Simulation summary

Compound; Symmetry; System; Method; Energy relative to the R-3 order with 67% unlike pairs [meV/atom]
rhombohedral BaGa2GeO6; R3; R3-ordered, unlike-pair fraction 67%; HSE06; 2.850